Simulation summary

At the DFT (r2SCAN) level, NaSrPaZrO6 [P-1] shows a shear modulus of 70 GPa and a Young's modulus of 178 GPa.
At the DFT (r2SCAN) level, Al4SnSb2Te [P-42m] shows a shear modulus of 30 GPa and a Young's modulus of 74 GPa.